Q: What does DFT-r2SCAN give for a freestanding 3.03 nm (10-10) film of hexagonal tungsten monocarbide (P-6m2, No. 187) (thickness: 24 atomic layers, surfaces: nonequivalent, top termination: C) (remark: not checked against measurements; magnetic here, unlike the bulk, perhaps spuriously)?
A: The energy per atom relative to the bulk crystal at 0 K is 0.168 eV/atom and the excess energy per unit nominal surface area at 0 K is 3.91 J/m2.